InGaZnO₄ (amorphous, quench rate = 3 K/ps), Zn atom (bonded to 4 O; 2.80 Å from the defect) at an O vacancy holding two H (charge +2; as one H on metal and a hydroxyl; the missing O was bonded to 2 In and 1 Ga; nearest metals Ga at 1.9 Å, In at 2.0 Å, In at 2.3 Å, Ga at 3.3 Å and Zn at 3.6 Å); LAK on r2SCAN geometries (remark: such values missed their lab check; a learned potential made the glass); quadrupole coupling C_Q of ⁶⁷Zn: 25.6 MHz